Calculated properties

Q: What does MACE-MPA-0 (machine-learned potential) give for monoclinic ordered MoTa<sub>0.5</sub>Nb<sub>0.5</sub>As<sub>3</sub> (space group Cm, #8)?
A: The bulk modulus is 124 GPa.

Task: estimate the HSE06 result for a (010) slab of orthorhombic Mn<sub>2</sub>Rh<sub>3</sub>Si (space group Cmmm, #65) (12.6 Å film).
Answer: average DOS within approximately ±0.2 eV of the Fermi level 0.255 states/eV per atom, spin polarisation in the vicinity of the Fermi level 18.15 % and largest atomic spin magnetic moment 4.408 μB

Q: What does r2SCAN+rVV10 give for a (10-10) slab of trigonal Co<sub>3</sub>AuSn<sub>2</sub> (space group P-3m1, #164) (7.5 Å film)?
A: The total magnetic moment per atom is 0.93 μB/atom.

Task: estimate the PBEsol result for Y6Rh2AlIn5Ge4 (space group Amm2).
Answer: volume 20.9 Å3/atom

Q: What does PET-OMat-S (machine-learned potential) give for Sb substituting for Si (site 1 of 5) in CoNi4Si10 (space group C2/m) (1 in 30)?
A: The substitution energy E<sub>sub</sub> is 1.73 eV.

Q: What does r2SCAN+rVV10+SOC give for a (100) slab of monoclinic Ta<sub>2</sub>PtPd<sub>4</sub> (space group C2/m, #12) (8.9 Å film)?
A: The vacuum work function is 4.58 eV.

Q: What does HISS give for the (11-20) surface of Sr2Ag2PBi (space group P3m1) (9.3 Å film)?
A: The calculated energy band gap is 1.29 eV.

Q: What does GFN1-xTB (tight binding) give for rhombohedral Ti<sub>7</sub>C<sub>2</sub>N<sub>5</sub> (space group R-3m, #166)?
A: The elastic stiffness constant C<sub>44</sub> is 105.8 GPa and the ν (Hill average) is 0.301.

Q: What does optB86b-vdW give for a neutral Sn vacancy in SnGeSi6 (space group Pmm2) (32-atom cell, from the pure elements) (remark: doubtful: it includes the strain energy of another functional's geometry)?
A: The formation energy E<sub>f</sub> is 2.04 eV.

Q: What does PBEsol give for the (100) surface of InAlSe2 (space group P-1) (14.8 Å film)?
A: The conduction band minimum below the vacuum level is 3.92 eV.

Q: What does optPBE-vdW give for the (100) surface of NbPt4Pd2 (space group C2/m) (8.7 Å film) (remark: doubtful: it includes the strain energy of another functional's geometry)?
A: The surface energy γ is 1.96 J m-2.

Task: estimate the HSE06 result for the point defect Fe<sub>Mn</sub> (9-fold site) in triclinic Ca<sub>2</sub>Mn<sub>2</sub>O<sub>2</sub>SSe (space group P1, #1) (1 in 8).
Answer: cell length a 5.878 Å, b-axis lattice constant 7.043 Å, unit-cell parameter c 7.653 Å, average of the 2 shortest interatomic distances from the doping site 1.906 Å and per-atom volume change ΔV/V<sub>0</sub> -0.359 %

Q: What does PBEsol give for the point defect P<sub>O</sub> (3-fold site) in monoclinic YSeO<sub>3</sub>F (space group P2<sub>1</sub>/c, #14) (1 in 12)?
A: The substitution energy E<sub>sub</sub> is 5.39 eV.

Task: estimate the PBEsol result for the point defect Ge<sub>Si</sub> in hexagonal Nb<sub>4</sub>AlSiC<sub>2</sub> (space group P-6m2, #187) (1 in 4).
Answer: average DOS within approximately ±0.4 eV of the Fermi level 0.392 states/eV per atom

Task: estimate the HSE06 result for tetragonal Sr<sub>4</sub>Rh<sub>2</sub>Au<sub>2</sub>CN (space group I4/mmm, #139).
Answer: volume 22.5 Å3/atom

Task: estimate the WC result for tetragonal Ca<sub>2</sub>Pd<sub>4</sub>AgSb<sub>3</sub> (space group P-4m2, #115).
Answer: average DOS within approximately ±0.4 eV of the Fermi level 0.450 states/eV per atom

Task: estimate the HSE06 result for the point defect Mn<sub>Sn</sub> in hexagonal Ti<sub>5</sub>Sn<sub>3</sub> (space group P6<sub>3</sub>/mcm, #193) (1 in 12).
Answer: average DOS within approximately ±0.4 eV of the Fermi level 0.531 states/eV per atom

Task: estimate the r2SCAN result for the point defect In<sub>Sb</sub><sup>0</sup> (next to 2 Ga and 2 In) in monoclinic ordered In<sub>0.5</sub>Ga<sub>0.5</sub>As<sub>0.5</sub>Sb<sub>0.5</sub> (space group Cm, #8) (36-atom cell, from the pure elements).
Answer: formation energy E<sub>f</sub> 1.33 eV

Q: What does r2SCAN+SOC give for the point defect Au<sub>Pt</sub> in tetragonal YPtCuGa<sub>2</sub> (space group P4/nmm, #129) (1 in 6)?
A: The average DOS within approximately ±0.4 eV of the Fermi level is 0.452 states/eV per atom.

Q: What does PBEsol give for SrLaGa2 (space group P21/m) (remark: without LO-TO splitting)?
A: The highest phonon wavenumber at q = 0 (without LO–TO splitting) is 187 cm⁻¹.

Q: What does HSE06 give for the point defect La<sub>Y</sub><sup>0</sup> in monoclinic La<sub>2</sub>YLuO<sub>6</sub> (space group P2<sub>1</sub>/c, #14) (40-atom cell, from the pure elements) (remark: doubtful: it includes the strain energy of another functional's geometry)?
A: The formation energy E<sub>f</sub> is 1.27 eV.

Q: What does r2SCAN give for the point defect Cd<sub>Ge</sub> in hexagonal Y<sub>5</sub>Ge<sub>3</sub> (space group P6<sub>3</sub>/mcm, #193) (1 in 12)?
A: The substitution energy E<sub>sub</sub> is 2.14 eV.

Q: What does r2SCAN give for the (100) surface of Hf2Ga5 (space group P4/mbm) (9.3 Å film)?
A: The vacuum work function is 3.99 eV.

Q: What does PBEsol give for trigonal Y<sub>4</sub>CuAg<sub>3</sub>Se<sub>8</sub> (space group P3m1, #156)?
A: The conduction-band effective mass is 0.60 m_0.